Simulation summary

At the r2SCAN meta-GGA level, the barium ruthenium germanide BaRu2Ge2 (space group #70) shows a dip position in the reflection spectrum of 670 nm and a reflectance R(λ_dip) of 42 %. According to r2SCAN meta-GGA, SrAu4GaAl8 intermetallic (space group #99) has a dip position in the reflection spectrum of 540 nm and a reflectance R(λ_dip) of 32 %. According to r2SCAN meta-GGA, LaSc2Ir2 intermetallic (space group #139) has a dip position in the reflection spectrum of 590 nm and a reflectance R(λ_dip) of 42 %. At the r2SCAN meta-GGA level, Ca4Rh7Bi6 (space group Im-3m) shows a dip position in the reflection spectrum of 550 nm and a reflectance R(λ_dip) of 52 %. At the r2SCAN meta-GGA level, Th2CP (space group #166) shows a dip position in the reflection spectrum of 500 nm and a reflectance R(λ_dip) of 31 %. According to r2SCAN meta-GGA, La2Rh3Pt intermetallic (space group #166) has a dip position in the reflection spectrum of 470 nm and a reflectance R(λ_dip) of 52 %. At the r2SCAN meta-GGA level, the magnesium rhodium arsenide Mg4Rh7As6 (space group #229) shows a dip position in the reflection spectrum of 530 nm and a reflectance R(λ_dip) of 47 %. According to r2SCAN meta-GGA, Ag3GaAl2 (space group Pmmn) has a dip position in the reflection spectrum of 670 nm and a reflectance R(λ_dip) of 70 %.